Calculations on the gas-phase dissociative ionization e⁻ + SiMe2(OMe) → SiMe2 + OCH3⁺ (rearranged) + 2 e⁻ with ωB97M-V//ωB97X-D3(BJ) (remark: not checked against measurements) yield a thermochemical threshold Eth(0 K) of 10.76 eV. With PBE0-D3(BJ)//ωB97X-D3(BJ), we obtain for the gas-phase dissociative ionization e⁻ + Te(SiMe3)F → TeF⁺ + SiMe3 + 2 e⁻ (remark: not checked against measurements) a thermochemical threshold Eth(0 K) of 11.97 eV. Calculations on the gas-phase dissociative electron attachment e⁻ + NEt3 → CH3CHN(CH2CH3)2 + H⁻ (parent molecule: triethylamine) with B2GP-PLYP-D3(BJ)//ωB97X-D3(BJ) (remark: not checked against measurements) yield a thermochemical threshold Eth(0 K) of 3.20 eV. Calculations on the gas-phase dissociative electron attachment e⁻ + Ge(allyl)Me3 → GeMe3⁻ + allyl with B2GP-PLYP-D3(BJ)//ωB97X-D3(BJ) (remark: not checked against measurements) yield a thermochemical threshold Eth(0 K) of 1.66 eV.